HISS gives an Ag-for-In substitution in bixbyite indium(III) oxide (6-coordinate In site, mean In–O bond length 2.19 Å, spin-only moments 0 μB (charge 0) and 1 μB (charge -1)) (remark: the host also self-traps holes; such values missed their lab check) a vertical emission energy for radiative hole capture at charge state -1 of 1.03 eV and a vertical excitation energy from the VBM to the defect level, initial charge state 0 of 3.41 eV.
r²SCAN gives a N-for-O substitution in HZO (HfZrO₄) (space group Pc, monoclinic) (O site, 2 Hf + 2 Zr neighbours at a mean 2.19 Å, net moment 0 μB at charge +7 and 1 μB at charge +6, metastable form at charge +6) (remark: it has rearranged away from the named sites; one charge is never the lowest (negative U); an unsure charge correction; a lower structure may be missing; the host also self-traps holes; such energies were too low in their lab check) a vertical emission energy for radiative hole capture at charge state +6 of 1.86 eV.
DD-r²SCAN predicts that an O interstitial defect paired with a Ge vacancy in zinc-blende SiGe (ordered alloy, total magnetic moment 0 μB for q = 0 and 1 μB for q = -1, metastable configuration for q = -1) (remark: such values missed their lab check) has a vertical photoluminescence energy for electron capture at charge 0 of 0.38 eV, a vertical photoionization energy for electron emission from charge state -1 of 0.65 eV, a vertical emission energy for radiative hole capture at charge state -1 of 0.45 eV and a vertical excitation energy from the VBM to the defect level, initial charge state 0 of 0.72 eV.
HISS gives a C interstitial defect in monoclinic zirconium dioxide (space group P2₁/c, monoclinic) (total spin moment of 1 μB in the -1 charge state and 0 μB in the -2 charge state, with a metastable structure in the -2 charge state) (remark: one charge is never the lowest (negative U); the host also self-traps holes; such values missed their lab check) a vertical emission energy for radiative hole capture at charge state -2 of 3.12 eV and a vertical excitation energy from the VBM to the defect level, initial charge state -1 of 5.65 eV.
HISS predicts that a F interstitial defect paired with an Al-for-Si substitution in quartz (silica) (space group P3₂21, trigonal) (total spin moment of 1 μB in the +1 charge state and 0 μB in the 0 charge state) (remark: the same atoms are lower as another defect; such values missed their lab check) has a vertical photoluminescence energy for electron capture at charge +1 of 6.64 eV and a vertical excitation energy from the VBM to the defect level, initial charge state +1 of 2.33 eV.
HSE predicts that a vacancy of Hf next to interstitial H in monoclinic HfO2 (space group P21/c) (net spin 1 μB at charge -2 and 0 μB at charge -3) (remark: one charge is never the lowest (negative U); such energies were too low in their lab check) has a vertical photoluminescence energy for electron capture at charge -2 of 2.43 eV and a vertical photoionization energy for electron emission from charge state -3 of 5.34 eV.
r²SCAN predicts that a Ga vacancy paired with a S-for-O substitution in beta-gallium(III) oxide (mean bond lengths 1.84 Å to the 4 O neighbours of the Ga site and 1.91 Å to the 3 Ga neighbours of the O site, net magnetization 1 μB at charge -2 and 0 μB at charge -3) (remark: one charge is never the lowest (negative U); the host also self-traps holes; such energies were too low in their lab check) has a vertical emission energy for radiative hole capture at charge state -3 of 1.30 eV.
HISS predicts that Mg on Zn's site next to a vacancy of In in InGaZnO4 (space group P2/m) (with its cations ordered, on the In site with 6 O neighbours at a mean 2.19 Å, net spin 1 μB at charge 0 and 2 μB at charge -1, in a metastable form at charge 0) (remark: the same atoms are lower as another defect; may be a broken-symmetry spin state; the pair isn't bound at some charges; such values missed their lab check) has a vertical photoluminescence energy for electron capture at charge 0 of 2.20 eV and a vertical excitation energy from the VBM to the defect level, initial charge state 0 of 1.84 eV.
r²SCAN predicts that a Mg-for-Si substitution paired with a Be-for-Si substitution in 4H-silicon carbide (both on k sites of Si, spin moment 0 μB in charge state -2 and 1 μB in charge state -3, metastable in charge state -3) (remark: the spin is unsure; the pair isn't bound at some charges; such energies were too low in their lab check) has a vertical photoluminescence energy for electron capture at charge -2 of 1.06 eV, a vertical photoionization energy for electron emission from charge state -3 of 1.60 eV, a vertical emission energy for radiative hole capture at charge state -3 of 1.00 eV and a vertical excitation energy from the VBM to the defect level, initial charge state -2 of 1.55 eV.
HISS gives a Pt interstitial defect in diamond cubic silicon (total spin moment of 1 μB in the +1 charge state and 0 μB in the 0 charge state) (remark: such values missed their lab check) a vertical photoluminescence energy for electron capture at charge +1 of 1.09 eV and a vertical excitation energy from the VBM to the defect level, initial charge state +1 of 0.33 eV.
r²SCAN gives a monovacancy paired with substitutional Al in cubic diamond (carbon) (total spin moment of 1 μB in the 0 charge state and 2 μB in the -1 charge state) (remark: such energies were too low in their lab check) a vertical photoluminescence energy for electron capture at charge 0 of 3.32 eV and a vertical excitation energy from the VBM to the defect level, initial charge state 0 of 1.04 eV.
r²SCAN gives a P-for-N substitution in w-aluminum nitride (total spin moment of 1 μB in the +1 charge state and 0 μB in the 0 charge state) (remark: such energies were too low in their lab check) a vertical photoluminescence energy for electron capture at charge +1 of 3.69 eV and a vertical excitation energy from the VBM to the defect level, initial charge state +1 of 1.22 eV.
HISS gives N on O's site in cubic Y2O3 (space group Ia-3) (net spin 1 μB at charge +2 and 0 μB at charge +1) (remark: one charge is never the lowest (negative U); the spin is unsure; such values missed their lab check) a vertical photoluminescence energy for electron capture at charge +2 of 2.41 eV and a vertical photoionization energy for electron emission from charge state +1 of 5.17 eV.
HISS predicts that a N vacancy paired with an As-for-N substitution in α-gallium nitride (total spin moment of 0 μB in the +3 charge state and 1 μB in the +2 charge state, with a metastable structure in the +2 charge state) (remark: one charge is never the lowest (negative U); such values missed their lab check) has a vertical photoluminescence energy for electron capture at charge +3 of 2.09 eV, a vertical photoionization energy for electron emission from charge state +2 of 3.96 eV, a vertical emission energy for radiative hole capture at charge state +2 of 0.09 eV and a vertical excitation energy from the VBM to the defect level, initial charge state +3 of 1.97 eV.